DFT results

crystal  system  functional  remark  theoretical band gap (counting any defect levels) [eV]
HfO₂ with the monoclinic P21/c structure and 6.25% cationic substitution by Si  coherent with the (001) plane of the polar phase at 0% biaxial strain, in its own most stable orientation, one SQS supercell (Hf₃₀Si₂O₆₄)  DFT (LDA)  not checked against measurements  4.0
tetragonal Hf₀.₅Zr₀.₅O₂ (P42/nmc) whose cation sites are 12.5% Y and 6.25% Ti and whose O sites are 3.12% vacant for charge compensation  σ = 0, single SQS configuration, Hf₁₃Zr₁₃Y₄Ti₂O₆₂  DFT (r2SCAN)  not checked against measurements; the tetragonal cell is distorted, and is tetragonal only on average  3.8